DFT (PBE) gives MoAl (space group Cmmm, #65) an average volume per atom of 15.3 Å^3/atom.
DFT (PBEsol) predicts that Ni₂FeMn (space group Pmmm, #47) (remark: not the ground state) has an average volume per atom of 10.6 Å^3/atom.